| crystal | symmetry | system | theory | remark | surface energy [J/m²] |
|---|---|---|---|---|---|
| NaY₂ScS₄(010) slab | #12 | 5.8 Å slab | PET-MAD-S 1.6 (machine-learned potential) | - | 1.09 |
| KCaCO₃F(112̄0) slab | #187 | 12.9 Å slab | PBE | - | 0.42 |
| RbF(001) slab | #225 | 10.9 Å slab | LDA | - | 0.23 |
| GdY₅(010) slab | #38 | 3.6 Å slab | PBEsol | - | 1.16 |
| CoNiCu(100) slab | #44 | 6.1 Å slab | PET-OMat-S (machine-learned potential) | - | 2.19 |
| TiVSi4 | Amm2 | (010) surface, 6.9 Å film | r2SCAN | - | 1.89 |
| CsCl-type RhAl(110) slab | - | 4.2 Å slab | r2SCAN | - | 2.18 |
| AlInO₃(101̄0) slab | #194 | 11.4 Å slab | r2SCAN | - | 1.17 |
| RuIrZnSn(110) slab | #99 | 4.4 Å slab | PBE | doubtful: it includes the strain energy of another functional's geometry | 1.42 |
| AgAl(112̄0) slab | #166 | 7.3 Å slab | PET-MAD-S 1.6 (machine-learned potential) | - | 1.06 |
| Cu₂NiSn(100) slab | #40 | 6.5 Å slab | MACE-MPA-0 (machine-learned potential) | - | 0.97 |
| β-Cu2HgI4 | I-42m | (101) surface, 16.2 Å film | MACE-MPA-0 (machine-learned potential) | - | 0.06 |
| TaNb₃O₈(100) slab | #65 | 6.9 Å slab | MACE-MPA-0 (machine-learned potential) | - | 0.86 |
| NiSi(100) slab | #59 | 4.4 Å slab | optB88-vdW | doubtful: it includes the strain energy of another functional's geometry | 1.59 |
| ZrCuInBi(100) slab | #129 | 6.3 Å slab | PBE | - | 0.86 |
| GaAl₃P₃As(112̄0) slab | #160 | 3.9 Å slab | PET-MAD-S 1.6+D3(BJ) (machine-learned potential) | - | 0.87 |
| Ti₃CN₂(101̄0) slab | #164 | 10.5 Å slab | PBEsol | doubtful: it includes the strain energy of another functional's geometry | 3.28 |
| Pt3Au2Cu | C2/m | (100) surface, 8.6 Å film | PET-MAD-S 1.6 (machine-learned potential) | - | 1.67 |
| TiMoPt2Ni2 | Cm | (010) surface, 8.2 Å film | MACE-MPA-0 (machine-learned potential) | - | 2.20 |
| monoclinic HfO₂(001) slab | - | 5.2 Å slab | r2SCAN+D3(BJ) | - | 1.66 |
| Si₃C₂Ge(100) slab | #119 | 9.8 Å slab | PBE | - | 0.96 |
| Li3Cl2I | I4/mmm | (100) surface, 3.9 Å film | LDA | - | 0.22 |
| Cs₂PdC₂(112̄0) slab | #164 | 8.6 Å slab | PBE | - | 0.27 |
| BiSb₃Se₂Te₄(010) slab | #8 | 4.2 Å slab | PBE | - | 0.14 |